Calculated properties

[LAK on r²SCAN geometries] a-InGaZnO (In:Ga:Zn = 1:4:1), O atom (neighbours Ga at 1.84 Å (which has 4 O), Ga at 1.88 Å (3 O), Ga at 2.12 Å (5 O); 2.75 Å from the defect) at an O vacancy with one H 2.2 Å away (charge 0; as H on metal; the missing O was bonded to 3 Ga; the metals nearest to the vacant site are Ga at 1.6 Å, Ga at 1.7 Å, Ga at 2.4 Å, Ga at 3.7 Å and Ga at 3.7 Å) (remark: a learned potential made the glass; this form is never the stable one in HSE06): net s spin on the atom (in its PAW sphere) = 0.004 electrons, net p spin on the atom (in its PAW sphere) = 0.052 electrons